First-principles data

compound & symmetry & system & functional & remark & result \\
\hline
sulvanite Cu$_{3}$NbSe$_{4}$ & - & - & DD-r²SCANH with spin-orbit coupling & - & offset of the lowest direct gap above the band gap computed with DD-r²SCANH 0.51 eV \\
Ca6GaBiO2 & Fm-3m & (211) surface & r²SCAN & - & surface energy σ 0.85 J/m^2 \\
Br2 Cs1 Li1 & No. 129 & - & an optimally tuned hybrid (PBE-based) & - & optimally tuned α$_{SR}$ 51.9 %; spread of the Wannier function used for tuning 2.36 Å² \\
F4 Lu1 Na1 & No. 123 & element: F, temperature: 800, vacancies: 0 & PET-MAD, by classical dynamics & an upper limit & log10 of the F tracer diffusivity D* (or its upper limit) from 800 K MD simulations of the pristine crystal with a universal ML force field -7.68 cm²/s; log₁₀ σ$_{ion}$ of F (value or upper limit, 800 K, perfect crystal, uMLIP-MD) -2.35 S/cm \\
TiC on nitride planes Al·Al·Al·Al·Al·Al·Al·Al·Al·Al·Al·Al on GaN at −1% strain & - & - & PBE & planes in order from the GaN & carrier density per unit area 9.45 10¹²/cm²; average Φ$_{B}$ 2.17 eV; buckling of the flattest nitride plane 0.60 angstrom; electron gas depth 14.0 angstrom; subband splitting energy 0.329 eV \\
La2 Pb1 Ru1 Zn1 & No. 26 & - & r²SCAN & - & net spin moment 0.00 μB per atom \\
solute Hf in host Rh (T = 680 °C) & - & - & LDA & - & impurity–vacancy binding energy 0.111 eV; exchange barrier 1.10 eV; Ω$_{rel}$ of the solute 5.19 Å^3; common logarithm of the diffusion constant of the solute in cm²/sec -20.36 \\
zinc blende MgSe & - & - & the study of doping limits (r²SCAN+rVV10, against HSE06's band edges) & - & p-type pinning level E$_{pin}$ − E$_{VBM}$ 0.36 eV; n-type doping limit (E$_{CBM}$ − E$_{F}$) -0.71 eV \\
CuBTe2 & I-42d & - & HSE06 & - & net spin moment 0.00 μB per atom \\
B4 V1 W2 & No. 131 & - & r²SCAN & - & calculated density 11.81 g/cm^3; decomposition energy ΔE$_{d}$ (compound minus competing phases) 38 meV atom⁻¹; atomization energy per atom 7.00 eV per atom; DOS at E$_{F}$ 0.34 per eV per atom \\
F22 Pb8 Zn3 & No. 2 & element: F, temperature: 800, vacancies: 0 & PET-MAD corrected by r²SCAN, by classical dynamics & - & log₁₀ F tracer diffusivity (or upper bound) in the defect-free crystal at 800 K from MD with a DFT-corrected potential -5.71 cm²/s; log σ$_{ion}$ (or upper bound) for F in the ideal lattice at T = 800 K -0.42 log₁₀ of S/cm \\
Ba2Sc2Cu13 & P-3m1 & substrate: sapphire(0001) & r²SCAN & - & epitaxial strain on sapphire(0001) (best simple lattice match) 1.1 %; misfit strain for the best symmetry-preserving match to sapphire(0001) 1.1 %; lattice-mismatch strain for the best simple, symmetry-conserving fit to an α-Al2O3(0001) substrate 1.1 %; minimum coincidence cell area A$_{min}$ on sapphire(0001) for strain up to 2% 20 Å² \\
Ge with 5% Si, doped with 10^19.9 cm⁻³ Ga, grown at 700 °C & - & - & r²SCAN & - & log10 of the hole concentration in cm⁻³ 19.90 \\
La1 Lu1 O3(11$\bar{2}$0) surface & No. 161 & - & r²SCAN & perhaps lowered by a distortion & surface energy σ 1.12 J/m^2 \\
ilmenite-type TlSbO$_{3}$ & - & - & an optimally tuned hybrid with spin-orbit coupling & - & calculated band gap E$_{g}$ 4.26 eV \\
orthorhombic perovskite GdGaO$_{3}$ & - & - & r²SCAN & - & formation energy -2.94 eV per atom \\